Calculated properties

At the r²SCAN+rVV10 level, Y2S2BrI (space group Pmm2) shows a computed band gap of 3.1 eV. At the r2SCAN meta-GGA level, ZrBi2MgO6 (space group R-3) shows a computed band gap of 3.1 eV.